Calculated properties

Q: What does EAM (force field) give for Heusler TiCo₂Al (Fm-3m, #225) (remark: without LO-TO splitting)?
A: The ω_max(Γ) is 269 cm⁻¹.

Q: What does DFT-r2SCAN give for Al₅P₂As₂Sb (I-4m2, #119)?
A: The conduction-band effective mass is 0.37 m_0.